Simulation summary

## V_O+NH near the interface of amorphous SiO2 on amorphous InGaZnO4, 0.7 Å into the amorphous InGaZnO4 from interface 2
TASK results
remark: one site in one model; the glass itself may hold the carrier; the same calculation in HSE06 missed its lab check
+2/0 trap level above the valence band edge of amorphous InGaZnO4: 0.17 eV